Simulation summary

We ran r2SCAN on α-Ga2O3 (R-3c) with W on 6.25% of the Ga sites (2.6×10²¹ cm⁻³) (periodic array of neutral dopants, at the undoped r2SCAN lattice, no spin-orbit coupling) (remark: not checked against measurements) and found that its magnetic moment per dopant atom is 3 Bohr magnetons, its μ(W) is 2.27 Bohr magnetons and its moment carried by the atoms neighbouring tungsten is 0.14 Bohr magnetons. When 2H-MoTe2 (P63/mmc) with Br on 6.25% of the Te sites (1.6×10²¹ cm⁻³) (bulk layered crystal, periodic array of neutral dopants, at the undoped r2SCAN+rVV10 lattice, site symmetry m, no spin-orbit coupling) is calculated with LAK on r2SCAN+rVV10 geometries (remark: not checked against measurements; another form is close in energy, and other methods may prefer it), the magnetic moment per dopant atom is 1 Bohr magnetons, the μ(Br) is 0.02 Bohr magnetons and the moment carried by the atoms neighbouring bromine is 1.43 Bohr magnetons.